Computed values

formula	space group	case	method	remark	result
Nb6Mo5Al	Immm	-	PET-OMat-S (machine-learned potential)	-	ΔH_f -0.1 eV per atom
Cs₂KVI₆	Fm3̄m, No. 225	-	PBEsol+DMFT	-	max. long-lived d moment (PM state) 2.156 Bohr magnetons; max. d-shell μ_inst 2.410 Bohr magnetons
Pd2Pb	P63/mmc	-1% biaxial strain in the (0001) plane	MS-B86bl	doubtful: the average over energy may be far from the value at the Fermi level itself, and can even change the other way	electronic density of states near the Fermi level (within about 0.2 eV) 0.493 states/eV per atom
InGaB4As6	Cm	-3% uniaxial strain along [001], other dimensions held	PET-OMat-S (machine-learned potential)	-	energy difference ΔE with respect to the unstrained lattice 9.691 meV/atom; uniaxial tensile stress (negative in compression) -6.077 GPa
ScRhGeAl₄	P4/mmm, No. 123	-	PET-OMat-S (machine-learned potential)	-	average volume per atom 17 Å^3/atom
PdPtFe₆	P6̄m2, No. 187	-	MACE-MPA-0 (machine-learned potential)	-	average volume per atom 13 Å^3/atom
cubic K₃ScF₆	-	-	DFT-LDA	-	average volume per atom 17 Å^3/atom
Ra₂LaOsO₆	Fm3̄m, No. 225	-	HSE	-	theoretical band gap E_g 1.9 eV
LuCo	Cmcm, No. 63	-	MACE-MPA-0 (machine-learned potential)	-	lowest zone-center optical phonon frequency (negative if imaginary) 90.98 cm⁻¹
CuZrF6	P-31c	-	HSE	-	magnetic moment 0.1 μ_B/atom
SiGe7	P-4m2	-3% uniaxial strain along [001]	AM05	doubtful: the gap is so narrow that the bands may be crossed or inverted	theoretical smallest direct gap 0.220 eV
Cu₂HgSnS₂Se₂	P1, No. 1	under 2 GPa pressure	GGA-PBEsol	-	R at 589 nm 33.26 %; refractive index at a wavelength of 589 nm 3.215; extinction coefficient at 589 nm 1.226; refractive index at a wavelength of 193 nm 1.971; extinction coefficient at 193 nm 1.874